First-principles data

Task: estimate the HSE12s result for SiSb4Te7 (space group P-3m1, trigonal) (+1.2% isotropic strain within the (0001) plane).
Answer: calculated minimum direct band gap 0.440 eV

Q: What does DD-PBE0 give for Ba3GeS4 (space group P4/mmm, tetragonal) (fixed Ba3SnS4 cell)?
A: The calculated minimum direct band gap is 1.999 eV.

Task: estimate the DFT-r2SCAN result for cubic perovskite strontium metasilicate.
Answer: calculated minimum direct band gap 4.399 eV

Task: estimate the optB88-vdW result for Cd2Zn5Se7 (space group R3m, rhombohedral).
Answer: calculated minimum direct band gap 0.877 eV

Q: What does sX-LDA give for Cd2InSbO6 (space group R3, rhombohedral) (+2.25% uniaxial strain parallel to [0001])?
A: The calculated minimum direct band gap is 2.156 eV.

Q: What does DD-r2SCANH give for C5H7N11O6 (space group P-1) (at 2 GPa)?
A: The calculated minimum direct band gap is 4.258 eV.

Q: What does r2SCAN0 give for MgHg3Se2Te2 (space group Cmm2, orthorhombic) (fixed MgCd3Se2Te2 cell)?
A: The calculated minimum direct band gap is 1.507 eV and the optical transition energy (median) is 5.051 eV.

Q: What does HSE06@PBE give for monoclinic silver antimony sulfide (space group C2/c, monoclinic) (-2.4% isotropic strain within the (100) plane)?
A: The calculated minimum direct band gap is 2.274 eV.
Experiment gives unstrained AgSbS2 (miargyrite, C2/c) a band gap of 1.7 eV.

Q: What does DFT-r2SCAN give for Ag2ZnSiS4 (space group I-4)?
A: The calculated minimum direct band gap is 2.242 eV.
Measurements on Ag2ZnSiS4 (monoclinic, Pc) find a band gap of 3.28 eV (direct).

Q: What does optB88-vdW give for C6H10Cl4N4Ni (space group P-1, triclinic)?
A: The calculated minimum direct band gap is 0.757 eV.

Q: What does DFT-HSE06 give for InAlPAs (space group P3m1, trigonal) (+1.5% uniaxial strain parallel to [1-100])?
A: The calculated minimum direct band gap is 1.540 eV, the hole eff. mass (directional harmonic avg.) is 0.242 m0, the elastic strain energy is 1.688 meV/atom and the uniaxial normal stress (compression negative) is 1.529 GPa.

Task: estimate the GW (G0W0@PBE) result for Zn2SnHfO6 (space group R3, rhombohedral).
Answer: calculated minimum direct band gap 4.317 eV